When thallium aluminum titanium oxide (TlAlTi2O6) (space group Immm) is calculated with r2SCAN+rVV10, the magnetic moment is 0.0 μ_B/atom.
We ran r²SCAN on thallium copper manganese sulfide (TlCuMn3S4) (space group Cmme) and found that its magnetic moment is 0.0 μ_B/atom.
When SrCaVO4 (space group C2) is calculated with r2SCAN+U, the magnetic moment is 0.0 μ_B/atom.
We ran r2SCAN+rVV10 on calcium mercury fluoride (CaHg4F10) (space group R-3m) and found that its magnetic moment is 0.0 μ_B/atom.
When BaFe2SbO6 (space group P21/m) is calculated with r²SCAN, the magnetic moment is 0.0 μ_B/atom.
We ran r2SCAN+rVV10 on SrCd2TeO6 (space group P2_1) and found that its magnetic moment is 0.0 μ_B/atom.
We ran r²SCAN on Na2PdSe2 (space group Immm) and found that its magnetic moment is 0.0 μ_B/atom.
We ran r2SCAN+rVV10 on BaMg2Bi2 intermetallic (space group P-3m1) and found that its magnetic moment is 0.0 μ_B/atom.
We ran PBE on vanadium sulfide (V7S8) (space group P-3m1) and found that its magnetic moment is 0.1 μ_B/atom.
When Hf5WOs4 intermetallic (space group P4/mmm) is calculated with PBE, the magnetic moment is 0.0 μ_B/atom.
When TaW2GeC (space group Cmcm) is calculated with r²SCAN, the magnetic moment is 0.0 μ_B/atom.
When ThMoTe2O9 (space group C2/c) is calculated with r²SCAN, the magnetic moment is 0.0 μ_B/atom.